Q: What does PBEsol give for Pb2Sn2SeTe3 in R-3m?
A: The volume is 30.9 Å³ per atom.

Q: What does SevenNet-0 (machine-learned potential) give for Sc2Zr2SeS5 in Pm?
A: The volume is 22.7 Å³ per atom.

Task: estimate the HSE06 result for ZrSc3Co8Al4 in Pm-3m (remark: doubtful).
Answer: volume 14.8 Å³ per atom

Q: What does PET-OMat-S (machine-learned potential) give for Co6Pt2Ni in C2/m?
A: The volume is 12.0 Å³ per atom.

Q: What does PBEsol give for RuCo2Ni3Cu2 in C2/m?
A: The volume is 11.0 Å³ per atom.

Q: What does PET-MAD-S 1.6+D3(BJ) (machine-learned potential) give for Li4V4Os4SnPb3 in P-43m?
A: The volume is 15.2 Å³ per atom.

Q: What does TM give for MgAl2Se2S2 in C2?
A: The volume is 22.9 Å³ per atom.

Q: What does PBEsol give for CoNi3Ag2Al6 in I4mm?
A: The volume is 13.0 Å³ per atom.